Simulation summary

With vdW-DF-C09, we obtain for Au3NbS2Se2 (Cmm2) an electron band mass of 0.23 m_e.

Calculations on Cd2MgS6Zn3 (P3m1) with evGW@r2SCAN yield a calculated smallest direct gap of 3.061 eV.